## VSnSSe<sub>3</sub> [P3m1, #156], in the VPtSSe<sub>3</sub> lattice
rev-vdW-DF2 results
net spin moment: 0.20 μB/atom